Computed values

GGA-PBE run on Ni3 Pt2, (100) thin film, about 8 Å thick ({211} on the underlying cubic axes), with Mn for the outermost Pt finished: net magnetization = 1.32 μB per atom